Relaxed structures from a DFT study of the gas-phase ligand exchange In(C2H5)F2 + Zn(C2H5)2 → In(C2H5)2F + Zn(C2H5)F

They can include metastable forms and fragments. Learned potentials proposed many of the starting structures.

The products' complex (6 C, 2 F, 15 H, 1 In and 1 Zn atoms, singlet), relaxed in ωB97X-D3(BJ):
25
pbc="F F F"
In 0.083 0.61 -1.849
C 2.165 0.607 -2.285
H 2.441 1.586 -2.709
H 2.363 -0.138 -3.073
C 2.984 0.305 -1.026
H 2.804 1.057 -0.24
H 4.067 0.299 -1.232
H 2.725 -0.68 -0.606
F -0.043 -1.015 -0.423
F 0.073 1.565 0.098
Zn -0.028 -0.003 1.249
C -1.954 0.816 -2.421
H -2.1 1.815 -2.863
H -2.175 0.088 -3.218
C -2.88 0.609 -1.217
H -2.751 -0.394 -0.779
H -2.676 1.344 -0.422
H -3.943 0.711 -1.495
C -0.082 -0.425 3.154
H -0.916 0.142 3.604
H 0.834 -0.018 3.616
C -0.22 -1.92 3.472
H -0.243 -2.11 4.559
H -1.145 -2.346 3.049
H 0.617 -2.506 3.058
